## AlGa<sub>2</sub>P<sub>2</sub>As (Cm)
PBEsol results
hole eff. mass (directional harmonic avg.): 0.232 mₑ
isotropic shear modulus μ (Hill approximation): 47.44 GPa
E<sub>VRH</sub>: 118.8 GPa
Poisson's ratio (Voigt–Reuss–Hill average): 0.253
calculated Vickers hardness (empirical relation): 7.163 GPa